Calculated properties

the gas-phase dissociative ionization e⁻ + PMe2(NCO) → PMe(NCO) + CH3⁺ + 2 e⁻ was studied in PBE0-D3(BJ)//ωB97X-D3(BJ) (remark: not checked against measurements), where its thermochemical threshold E_th(0 K) equals 12.93 eV.
The extrinsic SF on (0001) in InP (indium phosphide) in P63mc was studied in HSE06 on r²SCAN geometries, where its change in electron potential energy across the fault in the direction of the cation face equals -0.052 eV.
C-site Cl in 4H-silicon carbide (4H polytype, charge -1, Cs symmetry, atom: the defect's Cl, with 4 Si as neighbours) was studied in HSE06 at r²SCAN's lattice, where its largest wavenumber from the one-atom partial Hessian (rest of the lattice frozen) equals 305 cm-1.
Within r²SCAN-D4/SMD//B3LYP-D4, the oxidation of the Si-Si bond in the silicon cluster model SiH(SiH3)F-SiH3 by H2O2 in aqueous solution (explicit solvation by 3 extra waters, 1 molar etchant, oxidation in more than one elementary step) (remark: this method missed its lab check; in ωB97M-V/SMD it lies below a neighboring minimum, so is no barrier from that side) is found to have a free energy of TS1 (Si–O formation with H transfer) relative to the isolated reactants at 25 °C of 30.5 kJ/mol.